Computed values

crystal & space group & functional & V/N [Å^3/atom] \\
\hline
strontium palladium silicide Sr$_2$Pd$_5$Si$_3$ & Ibam, no. 72 & r2SCAN & 19.0 \\